First-principles data

cubic Laves phase NdPt₂(111)/monoclinic scandium disilicate (110) / r2SCAN+rVV10 with HSE06 band edges (remark: this method failed a lab check: a barrier's change between two metals on one substrate; 4f levels left out) / electron barrier height: 1.87 eV / hole barrier height: 4.52 eV